DFT results

## In4SbAs5 (Imm2)
DFT (PBEsol) results
formation energy: -0.03 eV/atom

## Cs1 Hg1 Na1 Se2 (I-4m2)
DFT (PBEsol) results
formation energy: -0.84 eV/atom

## HgZn4S3Te2 (Imm2)
AM05 results
formation energy: -0.47 eV/atom

## Cs1 O8 Rb1 Se2 Sr1 (R3m)
MACE-MPA-0 (machine-learned potential) results
formation energy: -1.68 eV/atom

## In1 Ti3 Zn2 (P4/mmm)
r2SCAN meta-GGA results
formation energy: -0.22 eV/atom

## Al1 Nb1 O4 (P21/c)
DFT (PBEsol) results
formation energy: -2.82 eV/atom

## ordered Mo0.75W0.25O3 (P1)
DFT (PBEsol) results
formation energy: -2.03 eV/atom

## Al1 Fe9 Zn2 (P-3m1)
DFT (PBEsol) results
formation energy: -0.03 eV/atom

## CsNaS (P-6m2)
r2SCAN meta-GGA results
formation energy: -1.21 eV/atom

## Ag4 S1 Se1 Te4 Ti2 (Cm)
optB88-vdW results
remark: doubtful: it includes the strain energy of another functional's geometry
formation energy: -0.40 eV/atom

## TiWN (Imma)
BEEF-vdW results
formation energy: -0.69 eV/atom

## Au1 In2 Ni1 (R3m)
PET-OMat-S (machine-learned potential) results
formation energy: 0.07 eV/atom

## Sc3Al3PNO6 (Cm)
r2SCAN meta-GGA results
formation energy: -2.72 eV/atom

## Ag1 Ga1 Se2 (P3m1)
MS-PBEl results
formation energy: -0.27 eV/atom
observed: Ag1 Ga1 Se2 (I-42d): formation enthalpy = -239.4 kJ/mol (298 K, EMF)

## F1 Li3 O4 Se1 (P-43m)
WC results
formation energy: -1.67 eV/atom

## Br2 Ca3 I1 P1 (P4/mmm)
r2SCAN+D3(BJ)+SOC results
formation energy: -2.04 eV/atom

## Na1 S2 Sc1 (P-3m1)
r2SCAN meta-GGA results
formation energy: -2.00 eV/atom

## Hf1 Ru3 Zr2 (P4/mmm)
r2SCAN+rVV10 results
remark: doubtful: it includes the strain energy of another functional's geometry
formation energy: -0.79 eV/atom

## Ge4 Sc1 Zr1 (F-43m)
r2SCAN meta-GGA results
formation energy: -0.02 eV/atom

## In1 Sr4 Zn1 (P4/mmm)
DFT (PBEsol) results
formation energy: -0.22 eV/atom

## Ge1 Ta1 (Fm-3m)
MACE-MPA-0 (machine-learned potential) results
formation energy: 0.09 eV/atom

## SrGaSb (P3m1)
r2SCAN meta-GGA results
formation energy: -0.75 eV/atom

## Nb3 Pt1 Rh2 (P4/mmm)
HSE06 hybrid DFT results
formation energy: -0.62 eV/atom

## Al1 Ga2 In1 O6 (Cm)
DFT-LDA results
remark: doubtful: it includes the strain energy of another functional's geometry
formation energy: -2.30 eV/atom